{"formula": "CdGeAsP", "sg": "Cc, monoclinic", "xc": "r2SCAN", "shortest Ge–P distance [Å]": 2.34, "shortest Ge–As distance [Å]": 2.43, "shortest Cd–P distance [Å]": 2.56}
{"formula": "CsCeCuS3", "sg": "Cmcm, orthorhombic", "xc": "r²SCAN+rVV10", "shortest Cu–S distance [Å]": 2.29, "shortest Ce–S distance [Å]": 2.71, "shortest Cs–S distance [Å]": 3.48}
{"formula": "Sr3CuFe2O8", "sg": "Pmm2, orthorhombic", "xc": "r²SCAN+U", "shortest Cu–O distance [Å]": 1.85, "shortest Fe–O distance [Å]": 1.88, "shortest Sr–O distance [Å]": 2.65}
{"formula": "SmAlO3", "sg": "Pnma, orthorhombic", "xc": "r2SCAN", "shortest Al–O distance [Å]": 1.90, "shortest Sm–O distance [Å]": 2.33}
{"formula": "Sr3MgIr2O9", "sg": "P-3m1, trigonal", "xc": "r2SCAN", "shortest Ir–O distance [Å]": 1.92, "shortest Mg–O distance [Å]": 2.03, "shortest Sr–O distance [Å]": 2.74}
{"formula": "WC-type VN", "xc": "r2SCAN", "shortest V–N distance [Å]": 2.05}
{"formula": "GaTeCl", "sg": "Pnnm, orthorhombic", "xc": "r²SCAN+rVV10", "shortest Ga–Cl distance [Å]": 2.19, "shortest Ga–Te distance [Å]": 2.63}
{"formula": "ordered In0.5Ga0.5As0.5P0.5", "sg": "R3m, rhombohedral", "xc": "r²SCAN+rVV10", "shortest Ga–As distance [Å]": 2.43, "shortest Ga–P distance [Å]": 2.45, "shortest In–P distance [Å]": 2.55}